First-principles data

According to SCAN+rVV10, WTiS<sub>2</sub>Se<sub>2</sub> (space group R3m) (on the lattice of WSnS2Se2) has a D(E) averaged from about 0.2 eV below to about 0.2 eV above E<sub>F</sub> of 0.390 states/eV per atom.
According to r2SCAN, CaScP (space group P4/nmm) (remark: doubtful) has an intrinsic resistivity at 300 K of 90.0 uOhm cm.
According to AM05, NbNi<sub>2</sub> (space group Immm) has a D(E) averaged from about 0.2 eV below to about 0.2 eV above E<sub>F</sub> of 0.740 states/eV per atom and a mean carrier speed at the Fermi energy of 3.773 10⁵ m/s.
According to r2SCAN, CsAcTeSe (space group R3m) has a lowest zone-centre optic mode frequency (negative when imaginary) of 45.88 cm⁻¹, a mean electronic dielectric constant ε<sub>∞</sub> of 4.775, an orientationally averaged refractive index in the long-wavelength limit of 2.185 and an extraordinary minus ordinary refractive index of -0.179.